Simulation summary

Formula  Symmetry  Theory  Remark  Result
Cl6 Cs1 Dy1 Mn1  P312  HSE06  4f levels left out  theoretical band gap 5.5 eV
Al2 Ge2 Sc1  P-3m1  r2SCAN  -  nearest neighbours (Al–Ge) 2.50 Å; nearest neighbours (Sc–Ge) 2.87 Å
Cu2 Li1 P2  I4/mmm  r2SCAN  -  permittivity at 633 nm (ε1) 6.3; permittivity at 633 nm (ε2) 4.7
quaternary Heusler MnFeNiGa  F-43m  r2SCAN  -  bulk modulus 137 GPa
Co4 La1 Sn6  I-42m  r2SCAN  -  magnetisation 0.12 T; spin polarisation at Fermi level -7 %
Ir4 La2 Si3 Ta1  P-4m2  r2SCAN  -  unscreened plasma energy of free electrons 2.39 eV; least unscreened plasma energy over polarisations 1.30 eV; lowest plasmon 16.23 eV; sunlight absorbed by an opaque piece 52 %; daylight through a 10 nm film 31 %; width of hyperbolic range 0.00 eV
In1 Sn1 Zn4  F-43m  r2SCAN  -  reflectance (450 nm) 93 %; reflectance (550 nm) 93 %; reflectance (633 nm) 93 %; reflectance (650 nm) 93 %
Ir3 La1 Mn2  P6/mmm  r2SCAN  -  plasma frequency 4.13 eV; rms Fermi velocity 4.58 ×10⁵ m/s; resistivity times mean free path 14.1 ×10⁻¹⁶ Ω m²; lowest plasma frequency 3.64 eV; highest plasma frequency 4.97 eV; resistivity times mean free path along best axis 9.73 ×10⁻¹⁶ Ω m²
Fe2 W1  Fd-3m  r2SCAN  -  reflectance (450 nm) 58 %; reflectance (550 nm) 60 %; reflectance (633 nm) 57 %; reflectance (650 nm) 56 %
Cu2 O2 Se1 Te1 Y2  P4mm  r2SCAN  -  bulk over shear modulus 2.43; longitudinal sound speed 4.55 km/s; transverse sound speed 2.35 km/s; mean sound speed 2.63 km/s; Debye temperature 302 K; minimum lattice thermal conductivity 0.76 W/(m K)
Ca1 P1 Pd1  I4_1md  r2SCAN  -  volume 20 Å³ per atom
Ge1 La1 Ni2 P1  I4mm  r2SCAN  -  plasma frequency 4.51 eV; rms Fermi velocity 5.16 ×10⁵ m/s; resistivity times mean free path 13.2 ×10⁻¹⁶ Ω m²; lowest plasma frequency 3.93 eV; highest plasma frequency 5.50 eV; resistivity times mean free path along best axis 10.3 ×10⁻¹⁶ Ω m²